Calculated properties

compound	case	method	remark	shortest edge of the pseudocubic cell [Å]	middle edge of the pseudocubic cell [Å]	longest edge of the pseudocubic cell [Å]
monoclinic (P21/c) ZrO2 with Sc on 6.25% of cation sites and Cl on 3.12% of anion sites	0 GPa, Zr30Sc2O62Cl2 quasirandom supercell, single configuration	DFT-r2SCAN	not checked against measurements	5.163	5.275	5.291
aluminum and phosphorus co-doped HfO2, antipolar orthorhombic phase (Pbca), at 3.12% and 3.12% of cation sites, respectively	0 GPa, Hf30AlPO64 quasirandom supercell, single configuration	r²SCAN+rVV10	not checked against measurements	4.986	5.051	5.212
vacancy-compensated Gd-doped HfO2 in the antipolar Pbca structure, 12.5% Gd on cation sites, 3.12% V_O on O sites	in-plane cell vectors of the polar phase's (111) plane scaled by -2% biaxial strain, own orientation of lowest energy, one special quasi-random Hf28Gd4O62 cell	DFT-PBEsol	not checked against measurements	5.045	5.090	5.185
non-polar orthorhombic HfO2 (space group Pbcn) doped with 6.25 cat.% Ti	in-plane cell vectors of the polar phase's (001) plane scaled by 0% biaxial strain, own orientation of lowest energy, one special quasi-random Hf30Ti2O64 cell	DFT-PBEsol	not checked against measurements	4.999	5.219	5.600
nonpolar orthorhombic Pbcn HfO2 co-doped with 3.12% La on the cation sublattice and 1.56% H on the anion sublattice	0 GPa, Hf31LaO63H quasirandom supercell, single configuration	r²SCAN+rVV10	not checked against measurements	4.930	5.210	5.705
Pca2₁ HfO2 with 12.5% Ti on the cation sites	in-plane cell vectors of the polar phase's (001) plane scaled by 0% biaxial strain, own orientation of lowest energy, one special quasi-random Hf28Ti4O64 cell	DFT (LDA)	not checked against measurements	4.937	4.968	5.156
tetragonal (P42/nmc) Hf0.5Zr0.5O2 co-doped with 3.12 at.% Ca and 3.12 at.% W (cation basis)	0 GPa, Hf15Zr15CaWO64 quasirandom supercell, single configuration	DFT-PBEsol	not checked against measurements	5.063	5.075	5.177
aluminum and vanadium co-doped HfO2, antipolar orthorhombic phase (Pbca), at 9.38% and 9.38% of cation sites, respectively	0 GPa, Hf26Al3V3O64 quasirandom supercell, single configuration	DFT-PBEsol	not checked against measurements	4.942	5.024	5.175